DFT results

Li-Ir-Pt-Ga compound Li11Ir7Pt4Ga22 [C2/m, monoclinic] by BEEF-vdW -> net magnetic moment μ 0.0 μ_B/atom
B2N4Tm3 [Immm, orthorhombic] by DFT (r2SCAN) (remark: 4f moments left out) -> net magnetic moment μ 0.0 μ_B/atom
Zr-Ni-Cu-Sn compound Zr3Ni3CuSn3 [P3m1, trigonal] by DFT (r2SCAN) -> net magnetic moment μ 0.0 μ_B/atom
cubic perovskite CaF3Tl by DFT (r2SCAN) -> net magnetic moment μ 0.0 μ_B/atom